DFT results

At the PBEsol level, the (11-20) surface of Mg2Cd3Se3Te2 (space group R3m) (8.8 Å film) shows a calculated band gap E_g of 1.63 eV.